DFT results

MACE-MPA-0 (machine-learned potential) gives rhombohedral zinc bismuth tin oxide ZnBi2SnO6 (R3) (+1% [11-20] uniaxial strain) a strain-induced change in total energy of -0.155 meV/atom and a uniaxial stress σ (positive in tension) of -0.209 GPa.
SevenNet-0 (machine-learned potential) predicts that monoclinic barium titanium oxide BaTi2O5 (C2/m) (+3% biaxial (001) strain at constant perpendicular cell length) has a strain-induced change in total energy of 22.95 meV/atom and a mean biaxial stress (tension positive) of 8.760 GPa.
PET-OMat-S (machine-learned potential) gives cubic Li-Pd-In compound Li2PdIn (F-43m) (uniaxially strained by +2% along [111], zero transverse strain) a strain-induced change in total energy of 2.022 meV/atom and a uniaxial stress σ (positive in tension) of 1.901 GPa.
PET-OMat-S (machine-learned potential) predicts that a nanosheet of tungsten molybdenum sulfide WMoS4 (in-plane uniaxial ε = +1%, ⊥ shortest lattice translation) has a strain-induced change in total energy of 1.094 meV/atom and a σ2D (uniaxial, tensile positive) of 1.183 N/m.
r2SCAN predicts that Ni2Cu3 (C2/m) (-2% uniaxial strain along [100]) has a strain-induced change in total energy of 3.715 meV/atom and a uniaxial stress σ (positive in tension) of -5.458 GPa.
EAM (force field) predicts that WMo2 (Fmmm) (+4.5% uniaxial strain along [001]) has a strain-induced change in total energy of 33.20 meV/atom and a uniaxial stress σ (positive in tension) of 15.08 GPa.
r2SCAN gives monoclinic lanthanum yttrium aluminum oxide LaY5Al2O12 (Cm) (shear strain of +2.25% between the [001] and [010] directions) a strain-induced change in total energy of 1.257 meV/atom and a shear stress of 1.312 GPa.
optB88-vdW predicts that stannite-type Ag2S4SnZn (biaxially strained by +0.75% in the (110) plane) has a strain-induced change in total energy of 0.782 meV/atom and a mean biaxial stress (tension positive) of 0.711 GPa.
PET-OMat-S (machine-learned potential) predicts that monoclinic Au-In-Bi compound Au10InBi (C2) (biaxially strained by -0.5% in the (100) plane) has a strain-induced change in total energy of 0.239 meV/atom and a mean biaxial stress (tension positive) of -0.384 GPa.
PET-OMAD-S (machine-learned potential) predicts that trigonal CdSeTeZn (P3m1) (biaxially strained by +1.5% in the (11-20) plane) has a strain-induced change in total energy of 3.301 meV/atom and a mean biaxial stress (tension positive) of 1.252 GPa.
SevenNet-0+D3(BJ) (machine-learned potential) gives P-AuBr (biaxially strained by -1.6% in the (001) plane) a strain-induced change in total energy of 1.771 meV/atom and a mean biaxial stress (tension positive) of -0.696 GPa.
PBE predicts that wurtzite CdSe (+1.5% biaxial (0001) strain at constant perpendicular cell length) has a strain-induced change in total energy of 4.202 meV/atom and a mean biaxial stress (tension positive) of 1.449 GPa.
PBE+D3(BJ) gives trigonal Mo2S5Se3W2 (P3m1) (biaxially strained by -3% in the (0001) plane) a strain-induced change in total energy of 29.77 meV/atom and a mean biaxial stress (tension positive) of -9.032 GPa.
PBE gives high-temperature clinoenstatite (MgSiO3) (C2/c) (+0.5% biaxial strain in the (010) plane) a strain-induced change in total energy of 0.294 meV/atom and a mean biaxial stress (tension positive) of 1.171 GPa.
PET-MAD-S 1.6 (machine-learned potential) gives tetragonal AgAl10CuNb2Ta2 (I4/mmm) (biaxially strained by +3% in the (001) plane) a strain-induced change in total energy of 25.15 meV/atom and a mean biaxial stress (tension positive) of 8.049 GPa.
r2SCAN predicts that MgZn3O4 (P3m1) (+2.4% biaxial strain in the (11-20) plane) has a strain-induced change in total energy of 8.415 meV/atom and a mean biaxial stress (tension positive) of 4.873 GPa.
PBE+D3 predicts that AlN (Fm-3m) (-1% uniaxial strain along [111]) has a strain-induced change in total energy of 1.861 meV/atom and a uniaxial stress σ (positive in tension) of -6.868 GPa.
PBEsol gives NiSnZr half-Heusler (biaxially strained by +2% in the (001) plane) a strain-induced change in total energy of 12.63 meV/atom and a mean biaxial stress (tension positive) of 5.316 GPa.
Tersoff (force field) gives wurtzite AsGa (biaxially strained by +1.5% in the (0001) plane) a strain-induced change in total energy of 4.222 meV/atom and a mean biaxial stress (tension positive) of 1.965 GPa.
SevenNet-0 (machine-learned potential) gives hexagonal sodium molybdenum selenide NaMo3Se3 (P6_3/m) (biaxially strained by -1.5% in the (11-20) plane) a strain-induced change in total energy of 3.075 meV/atom and a mean biaxial stress (tension positive) of -1.533 GPa.
LDA predicts that trigonal MoS2Se2Ti (P3m1) (+1.5% [11-20] uniaxial strain) has a strain-induced change in total energy of 2.037 meV/atom and a uniaxial stress σ (positive in tension) of 2.275 GPa.
GFN1-xTB (tight binding) predicts that orthorhombic SiSn (Pmma) (-2.4% biaxial (001) strain at constant perpendicular cell length) has a strain-induced change in total energy of 16.21 meV/atom and a mean biaxial stress (tension positive) of -4.236 GPa.
PBE+D3(BJ) predicts that rhombohedral In-Ga-Bi compound In4GaBi5 (R3m) (+2.25% biaxial (0001) strain at constant perpendicular cell length) has a strain-induced change in total energy of 9.390 meV/atom and a mean biaxial stress (tension positive) of 1.649 GPa.
MACE-MPA-0 (machine-learned potential) predicts that monoclinic indium gallium oxide InGaO3 (Cm) (biaxially strained by -3% in the (100) plane) has a strain-induced change in total energy of 10.74 meV/atom and a mean biaxial stress (tension positive) of -4.504 GPa.